Computed values

| Crystal | Symmetry | Method | Result |
|---|---|---|---|
| C15H13ClN2O3 | P-1 | r2SCAN+rVV10 | electrons per atom (filled shells, N 2p) 3.5; band centre from the valence band top (filled shells, N 2p) -5.23 eV; electrons per atom (filled shells, Cl 3p) 5.7; band centre from the valence band top (filled shells, Cl 3p) -0.58 eV |
| Na3LiZn2H8 | P-3m1 | r²SCAN | electrons per atom (filled shells, Zn 3d) 10; band centre from the valence band top (filled shells, Zn 3d) -5.41 eV; electrons per atom (filled shells, H 1s) 1.6; band centre from the valence band top (filled shells, H 1s) -2.09 eV |
| Y5ScAs6 | C2/m | r²SCAN | electrons per atom (filled shells, Y 4d) 1.9; electrons per atom (filled shells, Sc 3d) 1.7; band centre from the Fermi level (filled shells, Sc 3d) -2.20 eV; electrons per atom (filled shells, As 4s) 1.5; band centre from the Fermi level (filled shells, As 4s) -10.39 eV; electrons per atom (filled shells, As 4p) 4.0 |
| C13H13N3O3 | P-1 | r2SCAN+rVV10 | electrons per atom (filled shells, N 2p) 2.8; band centre from the valence band top (filled shells, N 2p) -6.16 eV |
| C5H15B10IO2 | P-1 | r2SCAN+rVV10 | electrons per atom (filled shells, O 2p) 4.4; band centre from the valence band top (filled shells, O 2p) -3.99 eV; electrons per atom (filled shells, I 5p) 5.1; band centre from the valence band top (filled shells, I 5p) -0.61 eV |
| YIrGa6 | P4/mmm | r²SCAN | electrons per atom (filled shells, Ga 4p) 2.1; band centre from the Fermi level (filled shells, Ga 4p) -4.00 eV |
| Au2ZnGa2 | P63/mmc | r²SCAN | electrons per atom (filled shells, Au 5d) 9.6; band centre from the Fermi level (filled shells, Au 5d) -5.25 eV; electrons per atom (filled shells, Zn 3d) 10; band centre from the Fermi level (filled shells, Zn 3d) -7.34 eV; electrons per atom (filled shells, Ga 4s) 1.3; band centre from the Fermi level (filled shells, Ga 4s) -6.22 eV |
| K4Ce3HfSe8 | R-3m | r2SCAN+rVV10 | electrons per atom (filled shells, K 3p) 6.0; band centre from the Fermi level (filled shells, K 3p) -15.39 eV; electrons per atom (filled shells, Ce 5d) 1.8; electrons per atom (filled shells, Ce 4f) 1.3; band centre from the Fermi level (filled shells, Ce 4f) -0.95 eV; electrons per atom (filled shells, Hf 5d) 2.6 |
| ZrTiIr2As2 | Pm | r²SCAN | electrons per atom (filled shells, Zr 4d) 3.0; band centre from the valence band top (filled shells, Zr 4d) -2.50 eV; electrons per atom (filled shells, Ti 3d) 2.8; band centre from the valence band top (filled shells, Ti 3d) -1.85 eV; electrons per atom (filled shells, Ir 5d) 8.0; band centre from the valence band top (filled shells, Ir 5d) -2.99 eV |
| MnCr2RuO8 | Cmmm | r2SCAN+U | electrons per atom (filled shells, O 2p) 4.9; band centre from the Fermi level (filled shells, O 2p) -3.97 eV |
| MnGa2O4 | I-4 | r2SCAN+U | electrons per atom (filled shells, Mn 3d) 5.2; band centre from the valence band top (filled shells, Mn 3d) -2.16 eV; electrons per atom (filled shells, Ga 4s) 0.5; band centre from the valence band top (filled shells, Ga 4s) -6.33 eV; electrons per atom (filled shells, Ga 4p) 0.8; band centre from the valence band top (filled shells, Ga 4p) -4.10 eV |
| GdYO2Te | I4mm | r²SCAN | electrons per atom (filled shells, O 2p) 4.9; band centre from the valence band top (filled shells, O 2p) -4.02 eV; electrons per atom (filled shells, Te 5s) 1.7; band centre from the valence band top (filled shells, Te 5s) -10.49 eV; electrons per atom (filled shells, Te 5p) 4.7; band centre from the valence band top (filled shells, Te 5p) -1.94 eV |